Calculated properties

Crystal	Space group	Functional	Electron effective mass [m0]
rhombohedral Au₃TeSe₃Br	R3m, No. 160	TASK	0.56